{"formula": "HfTeSe₂", "case": "2D slab", "xc": "PBE", "enthalpy of formation [eV per atom]": -0.9}
{"formula": "tungsten titanium silicide (WTiSi₂)", "sg": "#26", "case": "(001) biaxial strain, ε = +2%", "xc": "PBEsol", "density of states within about 0.2 eV of the Fermi energy [states/eV per atom]": 0.696, "elastic strain energy [meV atom⁻¹]": 11.43, "⟨σ_∥⟩ (tension positive) [GPa]": 6.528}
{"formula": "InTe", "case": "sheet, -2% biaxial strain in its plane", "xc": "GLLB-SC", "theoretical direct gap E_g,dir [eV]": 2.810}
{"formula": "LaSc₂S₄Cl", "sg": "#123", "xc": "PET-MAD-S 1.6 (machine-learned potential)", "elastic tensor component C44 [GPa]": 8.51, "isotropic Poisson ratio (VRH)": 0.367, "v_L (polycrystal) [km s⁻¹]": 5.274, "v_t (polycrystal) [km s⁻¹]": 2.415, "elastic Debye temperature θ_D [K]": 264.0}
{"formula": "Pt3Zn3In2", "sg": "Pmm2", "xc": "r2SCAN+rVV10", "density of states within about 0.2 eV of the Fermi energy [states/eV per atom]": 0.289}
{"formula": "lead cadmium sulfide (PbCdS₂)", "sg": "#160", "xc": "HSE06@PBE", "theoretical band-gap energy [eV]": 2.0}
{"formula": "niobium titanium oxide (NbTiO₄)", "sg": "#119", "xc": "r2SCAN", "density of states within about 0.2 eV of the Fermi energy [states/eV per atom]": 0.411, "spin polarization ratio near the Fermi energy [%]": 78.70, "maximum local spin moment [μB]": 0.404}
{"formula": "ordered Mg₀.₅Zn₀.₅Se", "sg": "#156", "xc": "LDA", "average volume per atom [Å³ per atom]": 24}